Ba1 Ge1 Li2 S4 (I4̄2m, #121) by PET-OMAD-S (machine-learned potential) → formation enthalpy -1.29 eV per atom
Ag4 Sr1 Zn1 (P6̄m2, #187), +1% (0001) biaxial strain by DFT-LDA → strain energy 1.324 meV/atom, mean in-plane stress (negative in compression) 1.178 GPa
As4 Cu1 Hf2 (P4̄m2, #115) by WC (remark: doubtful: it includes the strain energy of another functional's geometry) → formation enthalpy -0.63 eV per atom
Ag4 Au2 Ni1 Pt1 (Pm, #6), +1.5% (001) biaxial strain by r2SCAN meta-GGA → density of electronic states g(E) within roughly 0.2 eV on either side of the Fermi level 0.463 states/eV per atom, strain energy 4.939 meV/atom, mean in-plane stress (negative in compression) 3.096 GPa
Cd3 Se3 Te2 Zn2 (Cm, #8), uniaxial [100] strain of -1.5% by DFT (PBEsol) → electron band mass 0.06 mₑ
Hg1 La2 Rh3 (R3̄m, #166) by PET-MAD-S 1.6 (machine-learned potential) → C44 29.80 GPa, ν_VRH 0.343, longitudinal sound speed in the polycrystalline material 3.939 km s⁻¹, transverse acoustic velocity vT in polycrystalline form 1.927 km s⁻¹, Debye temperature from elastic constants 236.9 K
MnRh2Cd4 (P4/mmm) by r2SCAN meta-GGA → net spin moment 0.00 Bohr magnetons per atom
Ag3 Al4 Ba2 Li1 (P4̄m2, #115) by DFT (PBEsol) → formation enthalpy -0.18 eV per atom
B2 Ga2 N1 P3 (P3m1, #156) by RPA@r2SCAN → formation enthalpy 0.13 eV per atom
C₁₀H₈N₂Se₂ (P2₁/c, #14), using the C₁₀H₈N₂S₂ cell parameters by rVV10 → calculated Eg 2.23 eV
Al2 S4 Te1 (C2/m, #12) by PET-OMat-S+D3(BJ) (machine-learned potential) → B0 25 GPa
Cd3 Pb1 Se2 Sn4 Te6 (Pm, #6) by PET-OMAD-S (machine-learned potential) → lowest Γ-point phonon frequency excluding acoustic modes (imaginary reported as negative) 29.68 cm-1